First-principles data

Formula  Theory  Remark  Result
process SeO2Br2(g) + e⁻ → SeO2Br⁺(g, rearranged) + Br(g) + 2e⁻  PBE0-D3(BJ)//ωB97X-D3(BJ)  not checked against measurements  E_th (thermochemical, 0 K) 10.71 eV
cyclo[C(CH)CHCHCHCHCH](ads) + O(ads) → cyclo[C(C)CHCHCHCHCH](ads) + OH(ads) on Mo(110)  harmonic transition-state theory on RPBE//rev-vdW-DF2  -  log₁₀(k_1/s⁻¹), forward step, per site with θ = 1 for each adsorbed reactant, T = 200 °C -0.2; log₁₀(k_1/s⁻¹), forward step, per site with θ = 1 for each adsorbed reactant, T = 300 °C 2.1; log₁₀(k_1/s⁻¹), forward step, per site with θ = 1 for each adsorbed reactant, T = 400 °C 3.8; base-10 logarithm of the per-site reverse rate constant in s⁻¹ at 300 °C and unit coverages 9.6